DFT results

Within r²SCAN+U, KPbPuCl6 [P42nm] is found to have a net magnetic moment of 0.56 μB/atom.
CsTlGeSeS2 [C2/m] was studied in r²SCAN+rVV10, where its energy above hull equals 0.0 meV/atom, its cohesive energy equals 3.50 eV/atom, its density equals 4.95 g/cm³ and its formation energy with spin-orbit coupling equals -0.798 eV/atom.
Within r2SCAN, Ca4Ga3Ge [Pmm2] is found to have a nearest neighbours (Ga–Ga) of 2.53 Å, a nearest neighbours (Ga–Ge) of 2.61 Å, a nearest neighbours (Ca–Ga) of 3.16 Å and a nearest neighbours (Ca–Ge) of 3.16 Å.
Cs2KAsO4 [P21/m] was studied in r2SCAN, where its electron density of states mass equals 0.43 m_e, its effective density of conduction states at 300 K equals 7.1e+18 per cm³, its distance to the next conduction band equals 1.46 eV, its hole mass equals 18 m_e, its hole density of states mass equals 21 m_e and its effective density of valence states at 300 K equals 2.5e+21 per cm³.